Simulation summary

When SrRhC2 [P41] is calculated with r2SCAN meta-GGA, the imaginary part of the interband dielectric function at 0.5 eV is 52, the imaginary part of the interband dielectric function at 0.75 eV is 18, the imaginary part of the interband dielectric function at 1 eV is 8.4, the imaginary part of the interband dielectric function at 1.25 eV is 7.1, the imaginary part of the interband dielectric function at 1.5 eV is 7.6 and the imaginary part of the interband dielectric function at 2 eV is 7.7.

We ran r2SCAN meta-GGA on CaRhAuGa2 [P4/nmm] and found that its imaginary part of the interband dielectric function at 3 eV is 7.0 and its imaginary part of the interband dielectric function at 5 eV is 5.4.